Calculated properties

* zinc monoselenide (ZnSe) (space group P63mc), -2.4% strain applied along the [11-20] axis: GGA-PBEsol mean transverse strain 0.715 %
* RhCo4Ga5 (space group P4/mmm), +1% uniaxial strain along [001]: GGA-PBEsol mean transverse strain -0.406 %
* AlGa4Fe (space group I4/mcm), +3% strain applied along the [110] axis: GGA-PBEsol mean transverse strain -0.747 %
* NbSeSH (space group R3m), -4.5% uniaxial strain along [11-20]: HSE06+D3 mean transverse strain 0.888 %
* tetragonal CaTiO3 (space group I4/mcm), +1.5% uniaxial strain along [110]: HSE06 mean transverse strain -0.295 %
* pre-perovskite PbTiO3 (space group I4/m), -1.2% uniaxial strain along [001]: r²SCAN mean transverse strain 0.569 %
* Nb3B2 (space group P4/mbm), +1% strain applied along the [110] axis: r²SCAN mean transverse strain -0.231 %
* tetradymite-type Bi2Te2Se, -0.75% strain applied along the [1-100] axis: HSE06+D3 mean transverse strain 0.183 %
* Ti2VNi3 (space group R-3m), -2% uniaxial strain along [1-100]: r²SCAN mean transverse strain 0.574 %
* H2Ca2O3 (space group P-3m1), +1.6% strain applied along the [11-20] axis: r2SCAN+rVV10 mean transverse strain -0.337 %
* Ni3Pt2Co2 (space group R-3m), -1.2% strain applied along the [1-100] axis: GGA-PBEsol mean transverse strain 0.355 %
* scheelite-type yttrium vanadate, -4.5% strain applied along the [001] axis: HSE06 mean transverse strain 1.314 %
* CsBe4As3 (space group P4/mmm), -3% uniaxial strain along [001]: HSE06 mean transverse strain 0.500 %
* Cu3AuSn6 (space group R-3m), -2% uniaxial strain along [0001]: r²SCAN mean transverse strain 0.732 %
* ZrPt3TeSe7 (space group P3m1), +3% strain applied along the [11-20] axis: r2SCAN+D3(BJ) mean transverse strain -1.389 %
* SrCaCu2As2 (space group P-3m1), +1.5% uniaxial strain along [0001]: r²SCAN mean transverse strain -0.219 %